Simulation summary

Task: estimate the PET-OMat-S (machine-learned potential) result for tetragonal GaZn4Ni5 (space group P4/m).
Answer: lowest ω_opt(Γ) (< 0 if imaginary) 77.91 cm-1

Task: estimate the SevenNet-0 (machine-learned potential) result for hcp copper (space group P63/mmc) (-0.8% biaxial strain in the (0001) plane).
Answer: lowest ω_opt(Γ) (< 0 if imaginary) 99.84 cm-1

Task: estimate the DFT (PBEsol) result for cubic GaOsCa2O6 (space group Fm-3m) (remark: not the ground state).
Answer: lowest ω_opt(Γ) (< 0 if imaginary) -225.4 cm-1

Q: What does MACE-MPA-0 (machine-learned potential) give for orthorhombic CrTeMoO9 (space group Amm2)?
A: The lowest ω_opt(Γ) (< 0 if imaginary) is -432.0 cm-1.

Task: estimate the SevenNet-l3i5 (machine-learned potential) result for tetragonal LaMg7 (space group P4/mmm) (-2% biaxial strain in the (001) plane).
Answer: lowest ω_opt(Γ) (< 0 if imaginary) 86.43 cm-1

Task: estimate the MACE-MPA-0 (machine-learned potential) result for trigonal Pb3S2Se (space group P-3m1).
Answer: lowest ω_opt(Γ) (< 0 if imaginary) 27.18 cm-1

Task: estimate the DFT (LDA) result for hexagonal boron arsenide (space group P-6m2).
Answer: lowest ω_opt(Γ) (< 0 if imaginary) -36.76 cm-1

Q: What does GFN1-xTB (tight binding) give for hexagonal MoWS2Se2 (space group P-6m2)?
A: The lowest ω_opt(Γ) (< 0 if imaginary) is 20.19 cm-1.

Q: What does SevenNet-l3i5 (machine-learned potential) give for rhombohedral AlNiIrCu (space group R3m)?
A: The lowest ω_opt(Γ) (< 0 if imaginary) is 80.66 cm-1.

Task: estimate the PET-OMat-S (machine-learned potential) result for ZnTiCO (space group R3m) (+1.5% biaxial strain in the (10-10) plane).
Answer: lowest ω_opt(Γ) (< 0 if imaginary) 129.6 cm-1

Q: What does PET-OMat-S (machine-learned potential) give for monoclinic Ni2PtCoSi4 (space group Pm)?
A: The lowest ω_opt(Γ) (< 0 if imaginary) is 73.06 cm-1.

Q: What does MACE-MPA-0 (machine-learned potential) give for rhombohedral MgGeSi2O6 (space group R3) (remark: doubtful: it relaxed to a cell whose proportions differ from the given one's by over 8%)?
A: The lowest ω_opt(Γ) (< 0 if imaginary) is 159.7 cm-1.

Task: estimate the rVV10 result for SnGeO2 (space group P4/nmm) (+1.5% biaxial strain in the (001) plane, other dimensions held).
Answer: lowest ω_opt(Γ) (< 0 if imaginary) -109.5 cm-1

Q: What does rigid-ion Morse (force field) give for rhombohedral magnesium titanate (space group R3m)?
A: The lowest ω_opt(Γ) (< 0 if imaginary) is 95.58 cm-1.

Task: estimate the PBE+D3(BJ) result for rhombohedral tungsten disulfide (at 1 GPa).
Answer: lowest ω_opt(Γ) (< 0 if imaginary) 298.7 cm-1

Q: What does PET-OMAD-S (machine-learned potential) give for hexagonal WV2N3 (space group P-62c)?
A: The lowest ω_opt(Γ) (< 0 if imaginary) is 195.5 cm-1.